Simulation summary

Q: What does scalar-relativistic r2SCAN give for an isolated system of one neutral argon atom and one neutral xenon atom (lowest electronic state found, spin-unrestricted)?
A: The number of excess majority-spin electrons at a distance of 1.3 Å is 2, the number of excess majority-spin electrons at a distance of 1.4 Å is 0.00, the number of excess majority-spin electrons at a distance of 1.5 Å is 0.00, the number of excess majority-spin electrons at a distance of 1.6 Å is 0.00, the number of excess majority-spin electrons at a distance of 1.8 Å is 0.00 and the number of excess majority-spin electrons at a distance of 2 Å is 0.00.

Task: estimate the scalar-relativistic Hartree-Fock result for an isolated pair of neutral Ge and Ba atoms (lowest electronic state found, spin-unrestricted) (remark: unlike r2SCAN's).
Answer: number of excess majority-spin electrons at a distance of 0.3 Å 2, number of excess majority-spin electrons at a distance of 0.45 Å 2, number of excess majority-spin electrons at a distance of 2.4 Å 4 and number of excess majority-spin electrons at a distance of 2.6 Å 4

Task: estimate the scalar-relativistic PBE0 result for an isolated system of one neutral fluorine atom and one neutral rhenium atom (lowest electronic state found, spin-unrestricted) (remark: unlike r2SCAN's).
Answer: number of excess majority-spin electrons at a distance of 1.4 Å 4

Q: What does scalar-relativistic r2SCAN give for an isolated pair of neutral Mo and Tc atoms (lowest electronic state found, spin-unrestricted)?
A: The number of excess majority-spin electrons at a distance of 0.9 Å is 1, the number of excess majority-spin electrons at a distance of 1 Å is 1, the number of excess majority-spin electrons at a distance of 1.1 Å is 1, the number of excess majority-spin electrons at a distance of 1.3 Å is 1, the number of excess majority-spin electrons at a distance of 1.4 Å is 1 and the number of excess majority-spin electrons at a distance of 1.5 Å is 1.

Task: estimate the scalar-relativistic CCSD(T) result for an isolated system of one neutral chlorine atom and one neutral ruthenium atom (lowest electronic state found, spin-unrestricted) (remark: unlike r2SCAN's).
Answer: number of excess majority-spin electrons at a distance of 1.3 Å 1 and number of excess majority-spin electrons at a distance of 1.4 Å 1

Q: What does scalar-relativistic r2SCAN give for an isolated system of one neutral chlorine atom and one neutral germanium atom (lowest electronic state found, spin-unrestricted)?
A: The number of excess majority-spin electrons at a distance of 0.2 Å is 1, the number of excess majority-spin electrons at a distance of 0.25 Å is 1, the number of excess majority-spin electrons at a distance of 0.3 Å is 1, the number of excess majority-spin electrons at a distance of 0.35 Å is 1, the number of excess majority-spin electrons at a distance of 0.4 Å is 1 and the number of excess majority-spin electrons at a distance of 0.45 Å is 1.

Task: estimate the scalar-relativistic r2SCAN result for an isolated pair of neutral Rh and La atoms (lowest electronic state found, spin-unrestricted).
Answer: number of excess majority-spin electrons at a distance of 0.8 Å 2, number of excess majority-spin electrons at a distance of 0.9 Å 0.00, number of excess majority-spin electrons at a distance of 1 Å 0.00, number of excess majority-spin electrons at a distance of 1.1 Å 0.00, number of excess majority-spin electrons at a distance of 1.2 Å 0.00 and number of excess majority-spin electrons at a distance of 1.3 Å 0.00

Q: What does scalar-relativistic r2SCAN give for the neutral La atom in vacuum (lowest spin-unrestricted state found) (remark: r2SCAN's free La atom has a configuration that isn't the lowest in CCSD(T))?
A: The net number of unpaired spins is 3 and the highest occupied orbital energy is -2.94 eV.

Task: estimate the scalar-relativistic r2SCAN result for the Ni + Ni system (two neutral atoms in free space) (lowest electronic state found, spin-unrestricted).
Answer: number of excess majority-spin electrons at a distance of 1.4 Å 2, number of excess majority-spin electrons at a distance of 1.5 Å 2, number of excess majority-spin electrons at a distance of 1.6 Å 2, number of excess majority-spin electrons at a distance of 1.8 Å 2 and number of excess majority-spin electrons at a distance of 2 Å 2

Task: estimate the scalar-relativistic Hartree-Fock result for an isolated system of one neutral fluorine atom and one neutral technetium atom (lowest electronic state found, spin-unrestricted) (remark: unlike r2SCAN's).
Answer: number of excess majority-spin electrons at a distance of 0.6 Å 2, number of excess majority-spin electrons at a distance of 0.7 Å 2 and number of excess majority-spin electrons at a distance of 1.6 Å 6

Task: estimate the scalar-relativistic MP2 result for an isolated system of one neutral aluminum atom and one neutral molybdenum atom (lowest electronic state found, spin-unrestricted) (remark: unlike r2SCAN's).
Answer: number of excess majority-spin electrons at a distance of 0.7 Å 3 and number of excess majority-spin electrons at a distance of 1.2 Å 1

Q: What does scalar-relativistic MP2 give for an isolated system of one neutral vanadium atom and one neutral iron atom (lowest electronic state found, spin-unrestricted) (remark: less sure, as one determinant describes the pair poorly; unlike r2SCAN's)?
A: The number of excess majority-spin electrons at a distance of 1.5 Å is 3 and the number of excess majority-spin electrons at a distance of 1.6 Å is 3.